{"formula": "MoTaTe4", "case": "bismuth on the tellurium site (site 2 of 4) in a sheet, substituted fraction x = 1/24", "xc": "optPBE-vdW", "mean density of states in a window of roughly ±0.4 eV centred on EF [states/eV per atom]": 0.423}
{"formula": "AsNi2(111)", "sg": "#225", "case": "9.3-Å-thick slab", "xc": "DFT (LDA)", "mean density of states in a window of roughly ±0.2 eV centred on EF [states/eV per atom]": 0.798}
{"formula": "MgSbZr(001)", "sg": "#129", "case": "14.7-Å-thick slab", "xc": "DFT-r2SCAN", "mean density of states in a window of roughly ±0.2 eV centred on EF [states/eV per atom]": 0.346}
{"formula": "As3Be2Ge2P", "sg": "#5", "xc": "DFT-HSE06", "volume per atom [Å3/atom]": 19}
{"formula": "As2S2Se2Sr", "sg": "#1", "xc": "AM05", "remark": "doubtful", "direction-averaged hole mass mh (harmonic mean) [m_e]": 1.137}
{"formula": "AgGaO4Zn2(100)", "sg": "#121", "case": "12.0-Å-thick slab", "xc": "DFT-HSE06", "ionization energy [eV]": 7.6}
{"formula": "Fe8Hf3Mo", "sg": "#8", "case": "neutral iron vacancy (site 2 of 4), 36-site supercell", "xc": "BEEF-vdW", "mean density of states in a window of roughly ±0.4 eV centred on EF [states/eV per atom]": 1.173, "spin polarization near the Fermi level [%]": -3.48, "cell spin magnetic moment [μB]": 32.98, "largest atomic spin magnetic moment [μB]": 1.739}
{"formula": "Cu2I4Zn", "sg": "#121", "xc": "DFT-HSE06", "a-axis lattice constant [Å]": 6.163, "lattice constant c [Å]": 11.99, "density [g/cm3]": 5.105, "mean NN distance [Å]": 2.640, "shortest nearest-neighbor distance [Å]": 2.638}
{"formula": "As2Ba6Pt", "sg": "#12", "xc": "DFT-PBEsol", "shortest nearest-neighbor distance [Å]": 3.067}
{"formula": "Ga3PAs2", "sg": "C2", "xc": "DFT-r2SCAN", "shortest nearest-neighbor distance [Å]": 2.370}
{"formula": "Co5NbNiTa", "sg": "#123", "case": "neutral cobalt vacancy (next to 8 Co and 4 Nb), 32-site supercell", "xc": "r2SCAN+rVV10", "remark": "doubtful: the cells may be in different spin or electronic states, so their differences needn't come from the stated change", "mean density of states in a window of roughly ±0.4 eV centred on EF [states/eV per atom]": 0.514, "cell spin magnetic moment [μB]": 9.395}
{"formula": "MgPbSe3Sn(11-20)", "sg": "#156", "case": "4.1-Å-thick slab", "xc": "DFT-HSE06", "calculated minimum direct band gap [eV]": 2.725}
{"formula": "BaCdOS", "case": "(11-20)-oriented slab, ~8 Å thick, indexed on the ordered crystal's axes, outermost Ba replaced by Ca", "xc": "DFT-HSE06", "calculated minimum direct band gap [eV]": 3.302}
{"formula": "Cu2InMg", "sg": "#194", "xc": "r2SCAN+D3(BJ)-ATM", "volume per atom [Å3/atom]": 16}
{"formula": "Al5NiTi", "sg": "#8", "xc": "MACE-MPA-0 (machine-learned potential)", "volume per atom [Å3/atom]": 15}
{"formula": "CuHfS4Sc", "sg": "#74", "case": "arsenic on the sulfur site (next to 1 Cu, 1 Hf and 2 Sc), substituted fraction x = 1/16", "xc": "DFT-PBEsol", "substitution energy E_sub [eV]": 2.6}
{"formula": "AsBiSe3", "case": "2D form", "xc": "DFT (LDA)", "remark": "doubtful", "ionization energy [eV]": 5.9}
{"formula": "WAs2", "sg": "C2/m", "case": "neutral As-on-W antisite, 36-atom cell, As-rich", "xc": "DFT-r2SCAN", "E_form [eV]": 2.2}
{"formula": "Cs2TlRuF6", "sg": "Fm-3m", "case": "(110) surface, 6.5 Å film", "xc": "r2SCAN+D3(BJ)-ATM", "ionization energy [eV]": 3.9}
{"formula": "PtAu5Cu6", "sg": "Immm", "case": "neutral Cu vacancy (next to 6 Au, 4 Cu and 2 Pt), 36-atom cell, from the pure elements", "xc": "DFT-r2SCAN", "E_form [eV]": 0.7}
{"formula": "Ag2Au3In(100)", "sg": "#59", "case": "4.8-Å-thick slab", "xc": "WC", "remark": "doubtful: it includes the strain energy of another functional's geometry", "surface energy γ [J/m²]": 1.1}
{"formula": "Na2AgCl3", "sg": "Immm", "case": "(001) surface, 11.7 Å film", "xc": "PBEsol+D3(BJ)", "remark": "doubtful: it includes the strain energy of another functional's geometry", "surface energy γ [J/m²]": 0.6}
{"formula": "Ag2AuC6Na3", "sg": "#12", "xc": "DFT-r2SCAN", "ΔHf [eV atom⁻¹]": 0.3}
{"formula": "As3HfLaZn", "sg": "#11", "case": "neutral lanthanum vacancy, 24-site supercell", "xc": "DFT-HSE06", "mean density of states in a window of roughly ±0.4 eV centred on EF [states/eV per atom]": 0.248}
{"formula": "La2Pd6B", "sg": "R-3m", "case": "C substituting for B, 1 in 4", "xc": "DFT-PBEsol", "substitution energy E_sub [eV]": 2.2}
{"formula": "CaO3Zr(010)", "sg": "#63", "case": "5.2-Å-thick slab", "xc": "DFT-r2SCAN", "calculated minimum direct band gap [eV]": 2.281}
{"formula": "Hf2MgZr(110)", "sg": "#99", "case": "6.6-Å-thick slab", "xc": "DFT-r2SCAN", "mean density of states in a window of roughly ±0.2 eV centred on EF [states/eV per atom]": 1.248}
{"formula": "RhSnZr", "sg": "#190", "case": "lead on the tin site, substituted fraction x = 1/12", "xc": "DFT-PBEsol", "substitution energy E_sub [eV]": 1.0}
{"formula": "O5TaV", "sg": "#62", "case": "arsenic on the oxygen site (site 1 of 4), substituted fraction x = 1/20", "xc": "r2SCAN+D3(BJ)", "remark": "doubtful", "cell spin magnetic moment [μB]": 0.500, "largest atomic spin magnetic moment [μB]": 0.232}
{"formula": "CuKTe", "case": "(11-20)-oriented slab, ~11 Å thick, indexed on the ordered crystal's axes, outermost K replaced by Rb", "xc": "HISS", "calculated band gap [eV]": 2.5}
{"formula": "Mg2Cd2STe3", "sg": "P1", "case": "Bi substituting for Te (next to 3 Cd and 1 Mg), 1 in 12", "xc": "LC-ωPBE", "remark": "doubtful", "calculated widest band gap in the vicinity of the Fermi level [eV]": 5.124}
{"formula": "CaY2As2", "sg": "P4/mbm", "xc": "PET-OMAD-S (machine-learned potential)", "volume per atom [Å3/atom]": 24}